Bi$_2$Sb$_2$S$_3$Se$_3$, neutral sulfur antisite on the bismuth site ($\mathrm{S_{Bi}}$) (3-fold site) in a sheet, 30 atoms per supercell
functional: PBEsol
remark: doubtful: it relaxed to a cell whose proportions differ from the given one's by over 8%
ionization potential: 5.4 eV